At the hybrid DFT (HSE06) level, Al16CuLi15O32 (P2) shows a formation energy of -2.79 eV atom⁻¹. Measurements on Bi2Se3 (R-3m) find a formation enthalpy of -140.2 kJ/mol (298 K). At the rev-vdW-DF2 level, Bi2Se3 (C2/c) shows a formation energy of -0.32 eV atom⁻¹.